First-principles data

formula & system & method & remark & result \\
\hline
otherwise clean Si(001)-2×1 & band of the bend of GeH bonded to three Si (4 modes per cell) at the reacting site before the step H* + H* → H2(g) (at neighbouring atoms of two dimers in one row (Ge-H and Ge-H)), 2.4 nm² cell & r2SCAN+rVV10 & - & lowest harmonic normal-mode frequency within the band 544 cm⁻¹; max. harmonic freq. in the band 579 cm⁻¹ \\
hydroxylated α-cristobalite SiO2(101) (single silanols, 4.9 OH/nm²) & band of the antisymmetric deformation of CH3 bonded to N (mixed with the umbrella of CH3 bonded to N; 8 modes per cell) at the reacting site after the step O-H* + SiMe2(NMe2)2 → O-SiMe(NMe2)2* + CH4, simulation cell of 1.6 nm² & r2SCAN+rVV10 & such values missed their lab check in r2SCAN+rVV10; the product may have lower forms & lowest harmonic normal-mode frequency within the band 1459 cm⁻¹; max. harmonic freq. in the band 1522 cm⁻¹; ω_harm for an E-field along the surface normal 1498 cm⁻¹; harmonic wavenumber for an electric field parallel to the surface 1493 cm⁻¹ \\
α-Al2O3(0001) (hydroxylated, bridging OH: 15.3 nm⁻²) & band of the antisymmetric C-H stretch of CH3 bonded to C (4 modes per cell) at the reacting site after the step O-H* + Hf(MeCp)2Me(OMe) → O-Hf(MeCp)2(OMe)* + CH4, simulation cell of 1.4 nm² & r2SCAN+rVV10 & such values missed their lab check in r2SCAN+rVV10; the product may have lower forms & lowest harmonic normal-mode frequency within the band 3045 cm⁻¹; max. harmonic freq. in the band 3089 cm⁻¹; ω_harm for an E-field along the surface normal 3070 cm⁻¹; harmonic wavenumber for an electric field parallel to the surface 3056 cm⁻¹ \\
H–Ge(100)(2×1) with one Ge–H bond per dimer atom & band of the symmetric C-H stretch of CH3 bonded to N (the lower in wavenumber of 2 such; 2 modes per cell) at the reacting site after the step Ge-H* + Hf(NEtMe)4 → Ge-Hf(NEtMe)3* + HNEtMe, simulation cell of 1.3 nm² & r2SCAN+rVV10 & the product may have lower forms & lowest harmonic normal-mode frequency within the band 2902 cm⁻¹; max. harmonic freq. in the band 2908 cm⁻¹ \\
amorphous Si3N4 with 4.3 F and 4.3 NH per nm² & band of the bend of NH bonded to two Si (mixed with the antisymmetric Si-N stretch of NH bonded to two Si; the higher in wavenumber of 2 such; 4 modes per cell), simulation cell of 1.2 nm² & r2SCAN+rVV10 & such values missed their lab check in r2SCAN+rVV10; one small patch, and a learned potential made the glass & lowest harmonic normal-mode frequency within the band 1080 cm⁻¹; max. harmonic freq. in the band 1150 cm⁻¹; ω_harm for an E-field along the surface normal 1131 cm⁻¹; harmonic wavenumber for an electric field parallel to the surface 1113 cm⁻¹ \\
hydroxylated (0001) face of wurtzite-phase ZnO with bridging OH at an areal density of 5.6 nm⁻² & band of the umbrella of CH3 bonded to Si (3 modes per cell) at the reacting site after the step O-H* + SiMe3(NMe2) → O-SiMe3* + HNMe2, simulation cell of 1.1 nm² & r2SCAN+rVV10 & such values missed their lab check in r2SCAN+rVV10; the slab has an unscreened polarization field; the product may have lower forms & lowest harmonic normal-mode frequency within the band 1244 cm⁻¹; max. harmonic freq. in the band 1261 cm⁻¹; ω_harm for an E-field along the surface normal 1258 cm⁻¹; harmonic wavenumber for an electric field parallel to the surface 1248 cm⁻¹ \\
bare Ru(0001) surface & band of the in-plane vibration of H bonded to three Ru (4 modes per cell) at the reacting site after the step H2 → H* + H* (H2 dissociates at a bond to H), simulation cell of 1.0 nm² & r2SCAN+rVV10 & such values missed their lab check in r2SCAN+rVV10; the product may have lower forms & lowest harmonic normal-mode frequency within the band 796 cm⁻¹; max. harmonic freq. in the band 821 cm⁻¹ \\
(-111) facet of monoclinic HfO2 hydroxylated to 2.3 terminal and 2.3 bridging OH sites per nm² & band of the antisymmetric C-H stretch of CH3 bonded to N (the higher in wavenumber of 2 such; 2 modes per cell) at the reacting site after the step O-H* + SiMe2(NMe2)2 → O-SiMe2(NMe2)* + HNMe2, simulation cell of 1.3 nm² & r2SCAN+rVV10 & such values missed their lab check in r2SCAN+rVV10; the product may have lower forms & lowest harmonic normal-mode frequency within the band 3127 cm⁻¹; max. harmonic freq. in the band 3135 cm⁻¹ \\
AlN(0001) with three NH2 and one NH3 per four surface Al atoms (one adsorbate on each) & band of the N-H stretch of hydrogen-bonded NH2 bonded to Al (3 modes per cell), simulation cell of 1.0 nm² & r2SCAN+rVV10 & the slab has an unscreened polarization field & lowest harmonic normal-mode frequency within the band 3389 cm⁻¹; max. harmonic freq. in the band 3394 cm⁻¹ \\
Si0.25Ge0.75(001)(2×1) with chemisorbed H on all spectator sites & band of the umbrella of SiH3 bonded to Si (2 modes per cell) at the reacting site after the step Si2H6(g) → SiH3* + SiH3* (at the two atoms of one dimer (bare Si and bare Si)), simulation cell of 2.5 nm² & r2SCAN+rVV10 & the product may have lower forms & lowest harmonic normal-mode frequency within the band 849 cm⁻¹; max. harmonic freq. in the band 865 cm⁻¹; ω_harm for an E-field along the surface normal 865 cm⁻¹; harmonic wavenumber for an electric field parallel to the surface 850 cm⁻¹ \\